Q: What does r²SCAN+rVV10 give for a (001)-oriented PbFCl-type bismuth oxybromide surface?
A: The surface energy per unit area is 0.16 J m-2.

Task: estimate the r2SCAN result for ScHfTaO6 [P321].
Answer: mass density 7.82 g/cm³, energy relative to competing phases 53 meV atom⁻¹ and cohesive energy per atom 7.47 eV/atom

Task: estimate the the study of a defect in DD-RSH-CAM (with r²SCAN's lattice and size correction) result for an interstitial Zn atom in 4H-silicon carbide.
Answer: DD-RSH-CAM donor ionization energy 0.26 eV and min(E_T − E_V, E_C − E_T) for the deepest defect level in DD-RSH-CAM 0.62 eV

Q: What does r2SCAN give for Hf4Ni4Si7 [I4/mmm]?
A: The elongation of the equilibrium crystal habit is 1, the particle flatness (Wulff model) is 1.06, the percentage of total facet area from the dominant form in the equilibrium morphology is 25.3 %, the average surface energy of the equilibrium crystal shape is 1.96 J m-2, the formation energy ΔE_f for a 5 nm crystallite is -0.537 eV/atom and the sphericity (Wulff construction) is 0.97.

Task: estimate the r²SCAN+rVV10 result for ordered Ga0.25Al0.75Sb [I-42m].
Answer: total magnetic moment per atom 0.00 Bohr magnetons per atom

Q: What does RPBE give for a (001)-oriented TiNb4C4 surface [I4/m]?
A: The RPBE-calculated nitrogen adsorption energy ΔE_N* is -2.08 eV.

Q: What does RPBE give for a (001)-oriented HfTaB2 surface [Amm2]?
A: The RPBE-calculated hydrogen adsorption energy ΔE_H* is -0.98 eV, the ΔE_ads(OH) at the RPBE level is -1.949 eV and the RPBE adsorption energy of H relative to that of OH is 0.97 eV.

Q: What does r2SCAN give for a (130)-oriented Mg3RhSn surface [Cmcm]?
A: The surface energy per unit area is 0.93 J m-2.

Task: estimate the r2SCAN result for Na7Sr8Mn8FeH48 [P1].
Answer: atomic volume 11.2 Å³ per atom

Task: estimate the the study of a defect (r²SCAN, against HSE06's band edges) result for substitutional Ni on the Ga site in CuGaSeS [I212121].
Answer: energy of formation of the defect with the Fermi energy at the gap centre, in the growth limit that favours it 0.10 eV

Q: What does r2SCAN give for Ta2Be3 [P-3m1] (remark: the magnetic order is undecided)?
A: The total magnetic moment per atom is 0.05 Bohr magnetons per atom.

Q: What does r2SCAN give for a (001)-oriented scheelite-type barium tungstate surface?
A: The H2 adsorption energy ΔE_ads in the molecular state from r2SCAN is -0.07 eV.

Task: estimate the r²SCAN+rVV10 result for EuNi2Sb2 [I4/mmm].
Answer: total magnetic moment per atom 0.00 Bohr magnetons per atom

Task: estimate the r²SCAN+rVV10 result for a (012)-oriented Sc4AsS2 surface [Cmcm].
Answer: surface energy per unit area 1.25 J m-2

Task: estimate the r2SCAN result for La2Pt3Ge [R-3m].
Answer: atomic volume 20.0 Å³ per atom

Task: estimate the r²SCANh result for Ba15MgZr12Ti4O48 [Cm].
Answer: theoretical E_g^SOC 4.06 eV, mass density 6.03 g/cm³ and energy relative to competing phases 34 meV atom⁻¹